3C-SiC (F-43m), vacancy of C next to a vacancy of Si, 3C polytype, charge -1, spin 1/2, about Cs symmetry, nucleus: C with 4 Si at 1.88 to 1.91 Å, 2.94 Å from the atom with the most spin
functional: PBEsol on HSE06 geometries
isotropic HFCC for ¹³C: 12.2 MHz
b(¹³C) (where A∥ = a + 2b): 3.26 MHz
Voronoi atomic spin population ρ: 0.031 electrons

diamond (carbon), v_C–v_C, charge +1, spin 1/2, about Cs symmetry, nucleus: C with 4 C at 1.54 to 1.56 Å, 4.4 Å from the atom with the most spin
functional: r2SCAN on HSE06 geometries
remark: may be spin-contaminated; in a test radical the isotropic part was over 25% off the all-electron value
isotropic HFCC for ¹³C: -18.3 MHz
b(¹³C) (where A∥ = a + 2b): -2.82 MHz